First-principles data

- InGaZnO$_4$ in the amorphous state, O atom (neighbours Ga at 1.88 Å (which has 3 O), Ga at 1.90 Å (4 O), Ga at 1.98 Å (5 O), In at 2.63 Å (6 O); 3.23 Å from the defect) at an O vacancy (charge +1; the missing O was bonded to 1 Ga and 3 Zn; nearest metals Ga at 1.6 Å, Zn at 2.0 Å, Zn at 2.7 Å, Zn at 2.8 Å and Ga at 3.6 Å): LAK on r2SCAN geometries (remark: a learned potential made the glass; this form is never the stable one in HSE06) s-like net spin within the atom's PAW radius 0.003 electrons, α minus β p-electron population in the atom's PAW sphere 0.059 electrons